Simulation summary

Formula; Space group; Case; Theory; Result
InMoO3; R3c; -; r2SCAN meta-GGA; cell volume per atom 12.3 Å³ per atom
BiNbO4; Cc; -; r2SCAN meta-GGA; formation energy from the elements -2.20 eV atom⁻¹
SrZrNSF; P4/nmm; -; r2SCAN meta-GGA; cell volume per atom 19.4 Å³ per atom
LaMg3InAs4; P3m1; -; r²SCAN+rVV10; cell volume per atom 24.6 Å³ per atom
Ba2Si(BF4)2F6; R3; -; r2SCAN meta-GGA; cell volume per atom 14.2 Å³ per atom
MnHf2TaN5; Cm; -; r2SCAN meta-GGA; cell volume per atom 12.6 Å³ per atom
ZrB3; R-3m; -; r2SCAN meta-GGA; formation energy from the elements -0.52 eV atom⁻¹
Rh2Al2Bi; C2/m; no spin; r²SCAN+rVV10; formation energy from the elements -0.89 eV atom⁻¹